Computed values

Crystal; Space group; Case; Functional; Remark; Formation energy [eV atom⁻¹]
Ir2Rh2Y3Zr; P4mm, tetragonal; 2:2 superlattice; optB88-vdW; doubtful: it includes the strain energy of another functional's geometry; -0.92
BaGaSnH; P3m1; -; RPA@r2SCAN; -; -0.60